First-principles data

crystal & symmetry & theory & computed energy difference ΔE (absorption onset minus band gap) [eV] & threshold energy for direct absorption of 10 per micrometer [eV] & α at 589 nm (direct transitions only) [per μm] & ideal solar conversion efficiency of a 0.5 micron thick PV cell without phonon-assisted absorption [%] \\
\hline
TlGeS2 & Pnma & r2SCAN+rVV10 shifted to the HSE06 gap & 0.27 & 2.91 & 0.00 & 13.4 \\
LiAcMn2H8 & R-3 & r2SCAN shifted to the HSE06 gap & 0.02 & 2.83 & 0.00 & 15.3 \\
In1 Po2 Tl1 & I4/mcm, tetragonal & r2SCAN shifted to the HSE06 gap with spin–orbit coupling & 0.24 & 0.99 & 45 & 4.3 \\
As2 Ba1 Ga2 & P2/m, monoclinic & r2SCAN+rVV10 shifted to the HSE06 gap & 0.43 & 2.04 & 15 & 12.5 \\
Bi1 Cu1 Pd1 Te3 & P212121, orthorhombic & r2SCAN shifted to the HSE06 gap with spin–orbit coupling & 0.23 & 0.84 & 74 & 10.6 \\
BaBi2SnS6 & R3 & r2SCAN shifted to the HSE06 gap with spin–orbit coupling & 0.23 & 1.78 & 22 & 25.9 \\
F1 Mn6 O11 & Cm, monoclinic & r2SCAN+U shifted to the HSE06 gap & 0.28 & 1.70 & 13 & 24.0 \\
Al1 Cr2 S6 V1 & R3, rhombohedral & r2SCAN shifted to the HSE06 gap & 0.25 & 2.00 & 8.4 & 22.7 \\
Cs4 I2 O1 & I4/mmm, tetragonal & r2SCAN+rVV10 shifted to the HSE06 gap & 1.45 & 5.74 & 0.056 & 3.5 \\
Cd2 O6 Pt1 Pu1 & C2/m, monoclinic & r2SCAN shifted to the HSE06 gap & 0.05 & 1.75 & 32 & 28.7 \\
Rb2 S1 Sn1 Te2 & P-1, triclinic & r2SCAN+rVV10 shifted to the HSE06 gap & 0.25 & 2.86 & 0.00 & 9.4 \\
Fe1 S6 Ta2 & Cm, monoclinic & r2SCAN+rVV10 shifted to the HSE06 gap & 0.28 & 2.39 & 0.32 & 16.5 \\
Ag1 Cu1 Se3 Ti1 & P21/m, monoclinic & r2SCAN shifted to the HSE06 gap & 0.15 & 1.38 & 35 & 22.2 \\
Cr1 S3 Sn1 & R-3, rhombohedral & r2SCAN+rVV10 shifted to the HSE06 gap & 0.56 & 2.30 & 3.4 & 18.1 \\
I6 Li1 Nb1 & C2/m, monoclinic & r2SCAN shifted to the HSE06 gap with spin–orbit coupling & 0.12 & 1.21 & 34 & 22.3 \\
Ag2 F7 Hg2 Rb1 & Immm, orthorhombic & r2SCAN shifted to the HSE06 gap & 1.03 & 4.61 & 0.00 & 6.3 \\